Calculated properties

SrAgZnSi2 (I-4m2, No. 119) was studied in GGA-PBEsol, where its incompressibility equals 79 GPa.